Computed values

| Formula | Symmetry | Case | Theory | Result |
|---|---|---|---|---|
| Ti₂RhSi₂ | P4/mbm | - | DFT-PBEsol | density of states within about 0.2 eV of the Fermi level 0.567 states/eV per atom; shear modulus (Hill average) 118.7 GPa; Young's modulus (Hill average) 292.8 GPa; elastic constant C11 351.6 GPa; elastic constant C12 132.5 GPa; elastic constant C13 109.8 GPa |
| Al6PAs5 | Cm | Zn substituting for Al (site 3 of 4), 1 in 18 | MACE-MPA-0 (machine-learned potential) | substitution energy 0.86 eV |